At the HSE06+D3(BJ) level, an interstitial H atom close to the interface of amorphous SiO2 with single-layer MoS2 (0.4 Å on the monolayer MoS2 side of interface 2, bonded to 1 oxygen at charge +1 but to 1 sulfur at charge -1) (remark: one site in one model; a metastable level; this method missed its lab check) shows a transition level above valence band of monolayer MoS2 (0/-1) of 1.86 eV, a transition level below conduction band of monolayer MoS2 (0/-1) of 0.26 eV, a transition level above valence band of amorphous SiO2 (0/-1) of 4.63 eV and a transition level below conduction band of amorphous SiO2 (0/-1) of 2.84 eV.
According to TASK, an interstitial H atom close to the interface of amorphous Al2O3 with single-layer MoS2 (0.4 Å on the monolayer MoS2 side of interface 1, bonded to 1 oxygen at charge +1 but to 1 sulfur at charge -1) (remark: one site in one model; one charge is only metastable; its depth differs with its charge; the same calculation in HSE06 missed its lab check) has a transition level above valence band of monolayer MoS2 (+1/-1) of 2.83 eV.